Within MACE-MPA-0 (machine-learned potential), ZrCo2NiSi5 [P3m1, trigonal] is found to have an elastic constant C44 of 52.88 GPa, a Poisson's ratio (Hill average) of 0.352, a longitudinal speed of sound in a polycrystal of 6.641 km/s, a transverse speed of sound in a polycrystal of 3.172 km/s and an elastic Debye temperature of 438.0 K.

Within GLLB-SC, Pb3Sb2O8 [C2/m, monoclinic] (+3% (001) biaxial strain) is found to have a mean electron effective mass of 0.45 electron masses.